BaAlReO6 [P312], spin polarisation off | DFT (r2SCAN) | bulk modulus B0 100 GPa